KBi2CuS4 in Cmc21, orthorhombic was studied in DFT-PBE, where its calculated smallest direct gap equals 0.69 eV.
Within DFT-PBE, CrPdPt in P4/mmm, tetragonal is found to have a maximum on-site magnetic moment of 2.97 μB, a μ0M of 0.00 T and an abs((N_↑ − N_↓)/(N_↑ + N_↓)) at EF of 0.0 %.
Within DFT-r2SCAN, LiBS2 in I-42d is found to have a volume per atom of 14.8 Å³/atom.
Within DFT-HSE06, Na2CaCdSb2 in Pmc21, orthorhombic is found to have a calculated smallest direct gap of 1.02 eV.
SrCaCo2O5 in Pmc21 was studied in DFT-r2SCAN, where its transport spin polarization for the optimal current direction equals 0.0 %, its maximum altermagnetic spin splitting equals 0.00 eV, its mean altermagnetic band splitting equals 0.000 eV and its altermagnetic (AM) stabilisation energy ΔE = min(E_non-AM) − min(EAM) equals -183.7 meV per magnetic atom.
Within DFT-r2SCAN, Ni3Be4 in P42/mnm is found to have a ΔHf of -0.08 eV/atom.
Within r2SCAN+rVV10, GdFe2Si2 in I4/mmm is found to have a ΔHf of -0.56 eV/atom.
Ba4CuO5 in Cmcm was studied in DFT-r2SCAN, where its ΔHf equals -2.40 eV/atom.